Computed values

We ran PBEsol on AgCu2Sb [F-43m] (at 4 GPa) and found that its lowest q = 0 optical phonon frequency ν_opt (minus sign if imaginary) is 78.67 cm⁻¹.

We ran PBEsol on cristobalite-type boron arsenate (+3% biaxial strain in the (110) plane) and found that its lowest q = 0 optical phonon frequency ν_opt (minus sign if imaginary) is 183.6 cm⁻¹, its ε∞ (isotropic average) is 3.049 and its static refractive index n(0) averaged over directions is 1.746. In experiments on unstrained BAsO4 (tetragonal, I-4), the refractive index is 1.68 (at 589 nm).